Simulation summary

compound & space group & case & theory & remark & result \\
\hline
clean Si(001)-2×1 & - & band of the C-B stretch of BH2 bonded to C and Si (mixed with the Si-C stretch of C bonded to B and three Si; one mode per cell) at the reacting site after the step BH3(g) → BH2* + H* (at the two atoms of one dimer (bare Si and bare C)), 2.4 nm² cell & r2SCAN+rVV10 & the product may have lower forms & harm. freq. 1031 cm-1; ω_harm (D in place of H) 1042 cm-1 \\
low-cristobalite SiO2(101) (single-silanol coverage: 4.9 nm⁻²) & - & band of the Si-O stretch of OH bonded to Si (mixed with the motion of the slab's own bonds; the higher in wavenumber of 2 such; one mode per cell) at the reacting site before the step Al-O-H* + HfCl4 → Al-O-HfCl3* + HCl (earlier: AlMe3 monomer binds at O-H and loses Me as CH4, then H2O replaces the grafted group's Me with OH, releasing CH4 (twice)), cell area 1.6 nm² & r2SCAN+rVV10 & such values missed their lab check in r2SCAN+rVV10 & harm. freq. 985 cm-1; ω_harm (D in place of H) 962 cm-1 \\
hydroxylated α-Al2O3(0001) slab bearing 15.3 bridging OH per square nanometer of surface & - & band of the C-C stretch of CH2 bonded to C and Si (mixed with the C-C stretch of CH3 bonded to C; rock of CH3 bonded to C; the lower in wavenumber of 2 such; one mode per cell) at the reacting site after the step O-H* + Si(nPr)Cl3 → O-Si(nPr)Cl2* + HCl, cell area 1.4 nm² & r2SCAN+rVV10 & such values missed their lab check in r2SCAN+rVV10; the product may have lower forms & harm. freq. 907 cm-1; ω_harm (D in place of H) 720 cm-1 \\
β-Si3N4(0001) with 6.0 NH2/nm² and 6.0 NH/nm² & - & band of the C-C stretch of CH bonded to two C (mixed with the Si-C stretch of C bonded to two C and Si; bend of CH bonded to two C; the 3rd highest in wavenumber of 3 such; one mode per cell) at the reacting site after the step N-H* + SiPh(OMe)3 → N-SiPh(OMe)2* + MeOH, cell area 1.5 nm² & DFT-PBEsol & such values missed their lab check in r2SCAN+rVV10; the product may have lower forms & harm. freq. 1109 cm-1 \\
monoclinic ZrO2 & P21/c & Si on Zr's site next to Ta on Zr's site, charge +1, C1 symmetry, local vibrational mode: the highest of 2, mainly a stretch of O-Si & PBEsol at r2SCAN's lattice & its lab check passed, but had no case like this & harm. freq. 906 cm-1 \\
clean (0001) surface of ruthenium & - & band of the scissor of CH2 bonded to C and two Ru (2 modes per cell) at the reacting site after the step Et* → CH2=CH2* + H* (earlier: Et is adsorbed alone), cell area 1.0 nm² & rev-vdW-DF2 & such values missed their lab check in r2SCAN+rVV10; the product may have lower forms & intensity-weighted band centre (harmonic) 1389 cm-1 \\
cubic indium sesquioxide & - & Si_{In}–O_{i} complex, charge +2, C1 symmetry, local vibrational mode: the 2nd highest of 5, mainly a stretch of O-Si & RPBE at r2SCAN's lattice & its lab check passed, but had no case like this & harm. freq. 715 cm-1 \\
gallium(III) nitride & - & B_{Ga}–Mg_{Ga} complex, charge 0, C1 symmetry, local vibrational mode: the highest of 9, mainly a stretch of N-B & DFT (r2SCAN) & - & harm. freq. 1001 cm-1; mode wavenumber in the harmonic approximation (defect B as B-10 rather than B-11) 1033 cm-1; harmonic vibrational frequency with one ¹⁴N atom 1.49 Å from the defect's B replaced by ¹⁵N 992 cm-1 \\
zinc(II) oxide & - & Al_{Zn}–V_{Zn} complex, charge -1, C1 symmetry, local vibrational mode: the 2nd highest of 7 found about its light atoms, mainly a stretch of O-Al & DFT (r2SCAN) & its lab check passed, but had no case like this; the defect has a further local mode, which wasn't calculated & harm. freq. 681 cm-1; harmonic LVM frequency with one ¹⁶O located 1.79 Å from the defect Al replaced by ¹⁸O 671 cm-1 \\
amorphous InGaZnO4 slab bearing 6.9 OH per square nanometer of surface & - & band of the Si-H stretch of SiH2 bonded to N and O (the higher in wavenumber of 2 such; one mode per cell) at the reacting site before the step O-H* + O-SiH2(NHtBu)* → (O)2SiH2* + tBuNH2 (earlier: SiH2(NHtBu)2 binds at O-H and loses NHtBu as tBuNH2), cell area 1.2 nm² & DFT-PBEsol & such values missed their lab check in r2SCAN+rVV10; one small patch, and a learned potential made the glass & harm. freq. 2176 cm-1 \\
clean (111) surface of iridium & - & band of the bend of CH bonded to two C and Ru (mixed with the rock of CH2 bonded to two C; the 4th highest in wavenumber of 5 such; 8 modes per cell) at the reacting site after the step Ru(EtCp)2 → C14H17Ru* + H* (Ru(EtCp)2 dissociates at a C-H bond of an ethyl's CH3), cell area 1.0 nm² & DFT-PBEsol & such values missed their lab check in r2SCAN+rVV10; the product may have lower forms & intensity-weighted band centre (harmonic) 865 cm-1 \\
aminated m-HfO2(001) (bridging NH2: 3.8 nm⁻², bridging OH: 3.8 nm⁻²) & - & band of the O-H stretch of hydrogen-bonded OH bonded to two Hf (one mode per cell) at the reacting site before the step N-H* + SiMe3(NMe2) → N-SiMe3* + HNMe2, cell area 1.1 nm² & rev-vdW-DF2 & such values missed their lab check in r2SCAN+rVV10 & harm. freq. 2908 cm-1 \\
A-lanthanum(III) oxide & - & Si_{La}–V_{O} complex, charge +1, at a 4-fold site of O, C1 but nearly Cs symmetry, local vibrational mode: the 3rd highest of 3, mainly a stretch of O-Si & PBEsol at r2SCAN's lattice & its lab check passed, but had no case like this & harm. freq. 614 cm-1 \\
bare Mo(110) & - & band of the scissor of CH2 bonded to two Mo and N (one mode per cell) at the reacting site after the step NMe2* → MeN=CH2* + H* (earlier: NMe2 is adsorbed alone), 1.1 nm² cell & r2SCAN+rVV10 & such values missed their lab check in r2SCAN+rVV10; the product may have lower forms & harm. freq. 1438 cm-1 \\
zinc-blende GaAs & F-43m & B on Ga's site next to Mg on Ga's site, charge -1, Cs symmetry, local vibrational mode: the 6th highest of 6 & DFT (r2SCAN) & - & harm. freq. 319 cm-1; harmonic mode frequency ω (defect Mg as ²⁶Mg instead of ²⁴Mg) 310 cm-1 \\
hydrogen-terminated germanium (100)-(2×1) with one hydrogen atom at each end of every dimer & - & band of the skeletal bend at N bonded to two C and Hf (mixed with the torsion of CH3 bonded to C; skeletal bend at Hf bonded to Ge and three N; the lower in wavenumber of 2 such; one mode per cell) at the reacting site after the step Ge-H* + Hf(NEtMe)4 → Ge-Hf(NEtMe)3* + HNEtMe, cell area 1.3 nm² & DFT-PBEsol & the product may have lower forms & harm. freq. 298 cm-1 \\